Calculated properties

Within r2SCAN+rVV10//rev-vdW-DF2, the reaction AlH(CH3)2I(a) + Cu(a) → Al(CH3)2I(a) + CuH(a) on Al/Cu-terminated (101) θ-CuAl2 (remark: the same calculation in rev-vdW-DF2 missed its lab check; a bond is so stretched that an adsorbate may be little more than its pieces; further bonds break past the saddle) is found to have an activation barrier with respect to the separately adsorbed reactants of 0.49 eV.
Within ωB97X-D3(BJ), the TS for gas-phase activation of NH3 by Mo(CH2CHCHCH2)2 via oxidative addition to form MoH(CH2CHCHCH2)2(NH2) (on the singlet potential energy surface) is found to have an absolute frequency of the imaginary mode of 1283 cm⁻¹ and a Hirshfeld group charge Q of the atoms originating from the first reactant of 0.03 e.
A vacancy of Si next to interstitial F in 4H-SiC in P63mc (in its lowest form at each charge) was studied in DD-r2SCAN (remark: the spin is unsure; not checked against measurements), where its minimum principal component of the elastic dipole tensor for q = 0 (positive = expansive) equals 9.3 eV, its intermediate eigenvalue of the elastic dipole tensor in charge state 0 (positive for lattice expansion) equals 9.3 eV and its highest principal component of the elastic dipole tensor, P_max (charge state 0, positive for expansion of the host) equals 13.4 eV.
The reaction Zn-O + NH3 → Zn-NH2 + H-O of one molecule with one Zn-O bond in amorphous InGaZnO4 (at one 1.97 Å bond picked as typical, with the attacked Zn bonded to 5 O, and the leaving O to 1 Ga, 1 Zn and 1 In at angles of 99° and 126° to the bond) was studied in transition-state theory on r2SCAN+rVV10 (remark: not checked against measurements; a learned potential made the glass; other bonds change too; includes the molecule's move from another atom, where it may react more easily; the attacked bond doesn't fully break; no tunnelling or back reaction), where its log10 of the pre-exponential factor in s⁻¹ at 25 °C, including the zero-point contribution equals 14.3, its log10 of the pre-exponential factor in s⁻¹ at 400 °C, including the zero-point contribution equals 13.7 and its log10 of the pre-exponential factor in s⁻¹ at 900 °C, including the zero-point contribution equals 13.5.
Within DFT-HSE06, a hydrogen–calcium defect pair (H_i–Ca_Al) in wurtzite AlN (charge +1, spin 1/2, about C1 symmetry, nucleus: N with 4 Al at 1.86 to 1.90 Å, 2.8 Å from the atom with the most spin) is found to have a nitrogen-14 hyperfine interaction tensor eigenvalue closest to zero of 0.73 MHz, a principal component of A(¹⁴N) with the second-largest magnitude of 0.74 MHz, a largest-magnitude principal value of the ¹⁴N hyperfine tensor of 10.8 MHz and a core-polarization correction to the ¹⁴N Fermi-contact hyperfine coupling of -3.18 MHz.
An ordered monolayer of the phosphonic acid C8H19O3P (R-PO(OH)2 → RPO3* + H2, R = octyl) on bare Pt(111) substrate (4.28 molecules/nm², 2 per cell) was studied in optB88-vdW on rev-vdW-DF2 geometries (remark: not checked against measurements), where its per-molecule reaction energy ΔE_r (from the uncoated surface and gaseous reactant, ΔE_r < 0 favorable) equals -0.75 eV.
An O atom (in OH; bonded to H, and to Si and Ge of the surface) of reacted H2O2 (split into OH (on Ge and Si) and OH (on Si)) on pristine Si0.5Ge0.5(100) with buckled dimers in a p(2×2) arrangement (coverage 0.82 × 10¹⁴ cm⁻²) was studied in r2SCAN ΔSCF on r2SCAN+rVV10 geometries (remark: one random arrangement of the alloy; other products may be lower), where its O 1s binding energy (referenced to the vacuum level of the adsorbate-free surface, calibrated to one measured line) equals 538.12 eV.
Within DFT-r2SCAN, substitutional fluorine on the arsenic site (F_As) in zinc blende GaAs in #216 (total magnetic moment 1 μB for q = +1 and 0 μB for q = 0) (remark: one charge is never the lowest (negative U); it has rearranged away from the named sites; one vibration describes it poorly; such values missed their lab check) is found to have an effective mode energy in charge state +1, one-dimensional +1/0 configuration coordinate of 9 meV, a Huang–Rhys factor S for relaxation in charge state 0 from the geometry of charge state +1 of 53 and an effective mode energy in charge state 0, one-dimensional +1/0 configuration coordinate of 14 meV.
Within DFT-r2SCAN, a zirconium–germanium defect pair (Zr_La–Ge_La) in hexagonal La2O3 in #164 (in the q = -2 charge state) is found to have a q_Bader(O) averaged over 2 atoms 1.8 Å from the defect center of -1.35 e, a q_Bader(La) averaged over 2 atoms 3.0 Å from the defect center of 2.02 e, a Bader charge on a single O atom at 3.1 Å from the defect centre of -1.37 e, a Bader charge on a single O atom at 3.2 Å from the defect centre of -1.37 e, a q_Bader(O) averaged over 2 atoms 3.3 Å from the defect center of -1.35 e and a Bader charge on a single O atom at 3.8 Å from the defect centre of -1.41 e.
Within HSE06 on r2SCAN geometries, an O atom (bonded to 1 In and 2 Ga; 3.46 Å from the defect) at an O vacancy (charge 0; the missing O was bonded to 1 In and 2 Ga; nearest metals Ga at 1.3 Å, In at 1.9 Å, Ga at 2.0 Å, Zn at 3.3 Å and Ga at 3.4 Å) in amorphous In-Ga-Zn oxide (In:Ga:Zn = 1:4:1) (remark: such values missed their lab check; a learned potential made the glass) is found to have a ¹⁷O QCC (C_Q) of 5.66 MHz.
Within transition-state theory on rev-vdW-DF2//r2SCAN+rVV10, the etch step (*O)Si(CH3)3 + HF(g) + HF(g) → (*O)SiF(CH3)2 + CH4(g) + HF(g) (HF replacing CH3, with a second HF as the proton's relay) on α-cristobalite SiO2(101) with 2.4 OSiMe3 and 2.4 OH per nm² (1.63 nm² cell) (remark: r2SCAN+rVV10 missed its lab check on barriers; a higher saddle may lie on the way) is found to have a log10 k_ads→TS (s⁻¹) at 25 °C, adsorbed state as reactant of -17.6, a log10 k_ads→TS (s⁻¹) at 250 °C, adsorbed state as reactant of -4.6 and a log10 k_ads→TS (s⁻¹) at 600 °C, adsorbed state as reactant of 2.3.
Within r2SCAN ΔSCF on r2SCAN+rVV10 geometries, a Cl atom (bonded to P; one of 3 alike) of intact adsorbed PCl3 on Ru(0001) with 1 ML of H in fcc sites (coverage 0.99 × 10¹⁴ cm⁻²) (remark: not checked against measurements) is found to have a ΔBE(Cl 2p3/2) vs. Cl bonded to P in PCl3(g) (adsorbate-free surface work function Φ added) of -1.99 eV, a Cl 2p3/2 BE shift, initial-state part (adsorbate-free surface WF added, reference: Cl bonded to P in gas-phase PCl3) of 0.39 eV and a Cl 2p3/2 BE shift due to final-state effects, referenced to Cl bound to P in PCl3 vapor (WF of the adsorbate-free surface added to the BE) of -2.38 eV.
gaseous Dy(C5H5)2Cl in the saturated vapor over solid Dy(C5H5)2Cl (chain structure, space group P212121, 4 formula units per primitive cell) was studied in r2SCAN+rVV10//rev-vdW-DF2 (remark: the same calculation in rev-vdW-DF2 missed its lab check on differences between like compounds; melting and decomposition are ignored; a very soft mode may overstate the entropy and pressure), where its mol. frac. at temp. where VP is 1 Torr equals 0.00013.
Within HSE06 ΔSCF on r2SCAN+rVV10 geometries, an N atom (bonded to H and 2 Si, and to Ge of the surface) of intact adsorbed SiMe3(NHSiMe3) on bare Ge(100), with buckled dimers (p(2×2)) (coverage 0.78 per nm²) (remark: not checked against measurements) is found to have a N 1s core-electron binding-energy shift relative to N with H and 2 Si neighbours in gas-phase SiMe3(NHSiMe3) of 0.67 eV.
MoO2Cl2* dissociation to MoO2Cl* + Cl* on Cl/Mo(321) with an initial coverage of 7.2 Cl atoms/nm² (1.11 nm² of surface per periodic cell) was studied in harmonic transition-state theory on optB88-vdW//rev-vdW-DF2 (remark: the same calculation in rev-vdW-DF2 missed its lab check on clean surfaces' barriers; the layer rearranges into a higher form than its reference, and a lower one may exist; the saddle is mainly another motion than the bond's breaking; may be too fast, as any rise to the separated fragments isn't counted), where its log₁₀ of the forward rate constant k_f (s⁻¹) at 200 °C equals 8.1, its log₁₀ of the forward rate constant k_f (s⁻¹) at 300 °C equals 9.0, its log₁₀ of the forward rate constant k_f (s⁻¹) at 400 °C equals 9.6 and its log10(s_r) at 300 °C, with s_r the reactive sticking coefficient without blocking by the layer equals 0.0.
The band of the torsion of OH bonded to Hf (one mode per cell) at the reacting site before the step O-H* + MoO2Cl2 → O-MoO2Cl* + HCl on amorphous HfO2 with 6.7 OH/nm² (cell covering 1.2 square nanometres) was studied in rev-vdW-DF2 (remark: not checked against measurements; one small patch, and a learned potential made the glass), where its IR band intensity per simulation cell (electric field along the surface normal) equals 30 km/mol.
Within DFT-r2SCAN, substitutional vanadium on the zinc site in wurtzite ZnO (total magnetic moment 0 μB for q = +3 and 1 μB for q = +2) (remark: such values missed their lab check) is found to have a reorganization energy in charge state +3, from the optimized geometry of charge state +2 of 0.85 eV, a Huang–Rhys factor S for relaxation in charge state +3 from the geometry of charge state +2 of 20, an effective mode energy in charge state +3, one-dimensional +3/+2 configuration coordinate of 37 meV and an effective mode energy in charge state +2, one-dimensional +3/+2 configuration coordinate of 38 meV.
Within ωB97M-V/SMD//B3LYP-D4, the fourth transition state in the aqueous cleavage of the Ge-N bond of GeF3-NHGe(OH)3 (a cluster model of the oxidised surface of a nitride of Ge) by F⁻ (3 further explicit waters, etchant at 1 mol/L, associative path; at this point: Ge-N breaks) is found to have an IAO net charge q(Ge) of the central atom of 1.89 e and an IAO partial charge of the leaving nitrogen atom of -0.98 e.
Within PBEsol ΔSCF on r2SCAN+rVV10 geometries, a surface O atom (bonded to 2 Ti, and to B of the adsorbate; level with the adsorbate-free surface's top heavy atom) beside intact adsorbed BF3 on bare anatase TiO2(101) (coverage 0.86 per nm²) (remark: its lab check passed, but had no case like this) is found to have an O 1s binding energy (referenced to the vacuum level of the adsorbate-free surface, calibrated to one measured line) of 536.38 eV and an E_B(O 1s) − E_B(substrate O 1s) of 0.71 eV.
Within r2SCAN with semicore states, an O atom (bonded to 1 Ga and 2 Zn at 1.84 to 1.96 Å) (the higher in coupling of 2 such) in non-crystalline Ga-Zn oxide of metal composition Ga:Zn = 1:5 (sample 4, generated by quenching, no defect introduced) (remark: such values missed their lab check; a learned potential made the glass) is found to have a ¹⁷O QCC (C_Q) of 5.59 MHz.
Within DFT-r2SCAN, an O atom (bonded to 3 In and 1 Ga; 2.95 Å from the defect) at an O vacancy with one H 2.5 Å away (charge -1; as H on metal; the missing O was bonded to 3 In and 1 Ga; the metals nearest to the vacant site are Ga at 1.6 Å, In at 2.1 Å, In at 2.2 Å, In at 2.4 Å and In at 3.6 Å) in amorphous In-Ga-Zn oxide (In:Ga:Zn = 10:1:1) (remark: such values missed their lab check; a learned potential made the glass; the structure isn't a minimum in HSE06; metals trap two of the electrons, and in HSE06 such forms are almost never as stable as charge +1) is found to have a ¹⁷O QCC (C_Q) of -2.06 MHz and an asymmetry parameter η of the electric field gradient tensor of 0.45.
Within rev-vdW-DF2, the reaction SiIOCH3* → SiOCH3* + I* on Si-terminated ZrSi2(021) (axes c < a < b) is found to have a stretched Si-I bond length in the TS geometry (bond breaking) of 3.04 Å, a ν_imag of the transition state (magnitude, slab frozen) of 46 cm⁻¹, a net Bader charge of the adsorbate at the transition state of -0.46 e and a zero-point energy contribution to the forward activation barrier of -0.01 eV.
the reaction SiH3Cl* → SiH3* + Cl* on Si-terminated PtSi(011) (axes b < a < c) precovered with 15.8 Si per nm² (1.58 nm² of surface per periodic cell) was studied in r2SCAN+rVV10//rev-vdW-DF2 (remark: the same calculation in rev-vdW-DF2 missed its lab check on clean surfaces' barriers; the search may have missed a lower arrangement of the layer), where its E_TS − E_IS, with the adsorbed reactant as initial state equals 0.45 eV and its transition-state energy relative to the gas-phase reactant equals 0.07 eV.
Within optB88-vdW//rev-vdW-DF2, the SiH3Cl* → SiH3* + Cl* step on Mo3Si(110) with Si termination and 8.9 Cl per nm² preadsorbed (1.35 nm² of surface per periodic cell) (remark: the same calculation in rev-vdW-DF2 missed its lab check on clean surfaces' barriers; the saddle has no imaginary mode on a rigid slab; the layer rearranges into a higher form than its reference, and a lower one may exist; DFT didn't follow the whole path) is found to have an E_TS − E_IS, with the adsorbed reactant as initial state of 2.91 eV and a transition-state energy relative to the gas-phase reactant of 2.62 eV.